First-principles data

With r2SCAN, we obtain for Cu₃LaCa (space group #63) a permittivity at 633 nm (ε1) of -11 and a permittivity at 633 nm (ε2) of 8.5.